Calculated properties

We ran DFT-LDA on Na2PdF6 (space group Fm-3m, #225) and found that its m_e* is 1.23 m0.

When wurtzite SiGe (space group P63mc) is calculated with GFN1-xTB (tight binding), the elastic constant C44 is 29.94 GPa, the isotropic Poisson ratio (VRH) is 0.284, the calculated Vickers hardness (empirical relation) is 5.761 GPa, the v_L (polycrystal) is 5.919 km/s, the aggregate shear-wave velocity V_S is 3.251 km/s and the θ_D from the mean sound velocity is 378.5 K.

We ran RPBE on LaLuSc2O6 (space group R3, #146) and found that its m_e* is 1.68 m0.

When delta1-molybdenum mononitride is calculated with WC, the DOS at the Fermi level is 0.548 states/eV per atom and the average v_F is 6.312 10⁵ m/s.

When Ru5GeSi2 (space group P2/m) (-2% biaxial strain in the (100) plane) is calculated with DFT (PBE), the unit-cell parameter a is 5.470 Å, the cell length b is 3.990 Å, the c-axis length is 9.728 Å, the D_calc is 9.918 g cm⁻³, the average nearest-neighbor distance is 2.422 Å and the shortest Ru–X distance (X in the first shell) is 2.342 Å.

When magnesium germanium nitride (space group P2_1/c, #14) is calculated with DFT (PBEsol), the m_e* is 0.24 m0.

When Mg4TeSe3 (space group R3m) is calculated with DFT (PBEsol), the formation energy per atom is -1.1 eV per atom.

We ran rev-vdW-DF2 on AlB2N3 (space group Cm, #8) (at 12 GPa) and found that its volume per atom is 8 Å³/atom.

When TiNbO4 (space group Cmmm, #65) is calculated with DFT (PBEsol), the volume per atom is 11 Å³/atom.

We ran DFT (PBE) on ScSn3As4 (space group Pm-3m, #221) and found that its unit-cell parameter a is 5.745 Å, its D_calc is 6.137 g cm⁻³ and its average nearest-neighbor distance is 2.872 Å.

We ran PET-OMAD-S (machine-learned potential) on YScAl2N4 (space group Pmm2, #25) (-4.5% uniaxial strain along [100]) and found that its E_strained − E_unstrained is 30.79 meV/atom and its uniaxial stress (tension positive) is -21.16 GPa.

When TiWRuCu (space group P4mm, #99) is calculated with RPBE, the near-Fermi-level density of states (DOS, window half-width ≈ 0.2 eV) is 0.732 states/eV per atom and the average v_F is 3.136 10⁵ m/s.